DFT results

PBE gives WCoSi2 (space group P4/mmm) a mass per unit volume of 9.836 g/cm^3, an average nearest-neighbor distance of 2.509 Å, a unit-cell parameter a of 2.967 Å, a c of 5.734 Å and a mean distance between the tungsten site and the 14 closest atoms of 2.749 Å. r2SCAN predicts that Sc2YGa2N5 (space group R3m) has a mass per unit volume of 5.731 g/cm^3, an average nearest-neighbor distance of 2.218 Å, a unit-cell parameter a of 3.196 Å, a c of 38.15 Å and a mean distance between the yttrium site and the 6 closest atoms of 2.346 Å. PBE predicts that BaPbTiSnO6 (space group P4/nmm) has a mass per unit volume of 7.466 g/cm^3, an average nearest-neighbor distance of 2.168 Å, a unit-cell parameter a of 5.762 Å and a c of 8.134 Å. PBEsol gives Cs$_2$PbSe$_3$ (space group Cmcm, orthorhombic) a mass per unit volume of 5.105 g/cm^3, an average nearest-neighbor distance of 2.982 Å, a unit-cell parameter a of 13.46 Å, a unit-cell parameter b of 9.625 Å, a c of 7.132 Å and a mean distance between the Se site and its first-shell neighbors of 2.736 Å. PBEsol gives GdFeCoGe$_2$ (space group I$\bar{4}$m2, tetragonal) a mass per unit volume of 8.921 g/cm^3, an average nearest-neighbor distance of 2.461 Å, a unit-cell parameter a of 3.964 Å, a c of 9.884 Å and a mean distance between the gadolinium site and the 16 closest atoms of 3.128 Å. PBE predicts that InBSb$_2$ (space group P$\bar{4}$m2, tetragonal) has a mass per unit volume of 5.787 g/cm^3, an average nearest-neighbor distance of 2.499 Å, a unit-cell parameter a of 4.114 Å, a c of 6.257 Å and a mean distance between the boron site and the 4 closest atoms of 2.400 Å. PBEsol gives Pb2PTaO6 (space group Amm2) (remark: doubtful) a mass per unit volume of 8.712 g/cm^3 and a c of 5.854 Å. PBE gives L12 Pt$_3$Fe (space group Pm$\bar{3}$m, cubic) (remark: not the ground state) a mass per unit volume of 17.83 g/cm^3, an average nearest-neighbor distance of 2.764 Å, a unit-cell parameter a of 3.908 Å and a mean distance between the platinum site and the 12 closest atoms of 2.764 Å. Experiment gives it a density of 18.41 g/cm³ (isoferroplatinum, calculated from X-ray cell) and a = 3.866 Å (isoferroplatinum). PBEsol gives cupric oxide (CuO) (space group Fm$\bar{3}$m, cubic) a mass per unit volume of 7.247 g/cm^3, an average nearest-neighbor distance of 2.089 Å, a unit-cell parameter a of 4.178 Å and a mean distance between the copper site and the 6 closest atoms of 2.089 Å. In experiments on CuO (C2/c), the density is 6.45 g/cm³ (298 K). PBE predicts that Cu$_2$GePBi (space group P4mm, tetragonal) has a mass per unit volume of 7.040 g/cm^3, an average nearest-neighbor distance of 2.557 Å, a unit-cell parameter a of 3.602 Å, a c of 7.995 Å and a mean distance between the bismuth site and the 5 closest atoms of 2.967 Å. PBE gives beta-quartz germanium dioxide a mass per unit volume of 3.476 g/cm^3, an average nearest-neighbor distance of 1.743 Å, a unit-cell parameter a of 5.407 Å, a c of 5.922 Å and a mean distance between the germanium site and the 4 closest atoms of 1.743 Å. Experimentally, GeO2 (phase not stated) has a density of 4.228 g/cm³ (given as specific gravity). PBE+D3(BJ) gives ZrHfO4 (space group P-3m1) a mass per unit volume of 6.567 g/cm^3, an average nearest-neighbor distance of 2.111 Å, a unit-cell parameter a of 3.248 Å, a c of 9.235 Å and a mean distance between the hafnium site and the 6 closest atoms of 2.112 Å.